NH₂/NH-terminated amorphous Si₃N₄ (4.3 NH₂/nm², 4.3 NH/nm²), reaction Ru(tmm)(CO)3 → Ru(tmm)(CO)2* + CO (Ru(tmm)(CO)3 = tricarbonyl(trimethylenemethane)ruthenium) at a full inhibitor layer of 1,2-ethanedithiol (bound by ethanedithiol + NH2* → C2H5S2* + NH3; 3.4 per nm²), less one molecule per cell,, cell footprint 1.16 nm² | r2SCAN+rVV10 (remark: an unconfirmed saddle; one patch of a glass that a learned potential made; the reference layer relaxed to a lower form; the slab has a lower form) | Ru–N distance between the reacting atoms in the transition state: 2.97 angstrom | Ru–C distance between the reacting atoms in the transition state: 2.76 angstrom